| Formula | Symmetry | Case | Functional | Remark | Result | experimental value |
|---|---|---|---|---|---|---|
| zinc-blende gallium arsenide | F-43m, No. 216 | biaxial ε_∥ = -1.2%, (110) plane | DFT (PBE) | doubtful: the gap is so narrow that the bands may be inverted | hole conductivity effective mass (directional harmonic mean) 0.068 mₑ | unstrained GaAs (F-43m): hole mass 0.45 m_e (valence band mass) |
| K2TaVO6 | Fm-3m | - | r2SCAN meta-GGA | doubtful | hole conductivity effective mass (directional harmonic mean) 1.436 mₑ | - |
| H12CuPbN2O6 | P-1, No. 2 | - | r2SCAN meta-GGA | doubtful | hole conductivity effective mass (directional harmonic mean) 3.283 mₑ | - |
| InHF2 | P4/mmm | -1.6% biaxial strain in the (001) plane | DFT (PBEsol) | - | hole conductivity effective mass (directional harmonic mean) 0.560 mₑ; total energy per atom referenced to zero strain 6.913 meV per atom; mean in-plane stress σ_∥ (positive = tensile) -4.330 GPa | - |
| GaAl4As5 | Cm | -3% uniaxial strain along [001], other dimensions held | mBJ | - | hole conductivity effective mass (directional harmonic mean) 0.302 mₑ | - |
| YInN2 | Cmmm, No. 65 | - | DFT (PBE) | - | hole conductivity effective mass (directional harmonic mean) 0.497 mₑ | - |
| AlCl3 | C2/m | -2.4% biaxial strain in the (001) plane | PBE+D3(BJ) | - | hole conductivity effective mass (directional harmonic mean) 1.566 mₑ; total energy per atom referenced to zero strain 8.092 meV per atom; mean in-plane stress σ_∥ (positive = tensile) -2.521 GPa | - |
| Ge5Si9 | R3m | -0.5% biaxial strain in the (10-10) plane | GFN1-xTB (tight binding) | doubtful: the gap is so narrow that the bands may be inverted | hole conductivity effective mass (directional harmonic mean) 0.269 mₑ | - |
| BaSrOSe | P4/mmm, No. 123 | at the lattice parameters of BaSrOS | MS2 | doubtful | hole conductivity effective mass (directional harmonic mean) 1.163 mₑ | - |
| ordered Sn0.75Si0.25O2 | Pmmm, No. 47 | - | DFT (PBEsol) | - | hole conductivity effective mass (directional harmonic mean) 1.755 mₑ | - |
| zinc-blende indium phosphide | F-43m, No. 216 | - | GLLB-SC | - | hole conductivity effective mass (directional harmonic mean) 0.173 mₑ | hole mass 0.64 m_e (weighted average) |
| ordered Sn0.25Si0.75O2 | C2/m, No. 12 | biaxial ε_∥ = -1%, (010) plane | r2SCAN meta-GGA | - | hole conductivity effective mass (directional harmonic mean) 1.307 mₑ; total energy per atom referenced to zero strain 3.038 meV per atom; mean in-plane stress σ_∥ (positive = tensile) -5.190 GPa | - |